With r²SCAN on r²SCAN+rVV10 geometries, we obtain for a surface Al atom (bonded to 3 O, and to C of the adsorbate; 0.3 Å above the adsorbate-free surface's top heavy atom) beside reacted AlMe2(OiPr) (split into C4H10AlO (on Al and O) and CH3 (on Al)) on bare (0001) surface of α-Al2O3 (adsorption density 0.73 nm⁻²) (remark: other products may be lower) an atoms-in-molecules (AIM) charge on Al in the ground state of 2.46 e and a final-state Bader charge of Al, including the core-hole charge of 2.85 e.